Q: What does HISS give for substitutional indium (In_Al) near the interface in an amorphous Al<sub>2</sub>O<sub>3</sub>-on-In<sub>3</sub>GaZn<sub>2</sub>O<sub>8</sub> stack, both layers amorphous (5.3 Å from interface 1 in a-Al<sub>2</sub>O<sub>3</sub>, coordinated by 5 O) (remark: one site in one model; shallow levels aren't counted)?
A: The stable charge across the gap of amorphous In3GaZn2O8 is 0.00 e.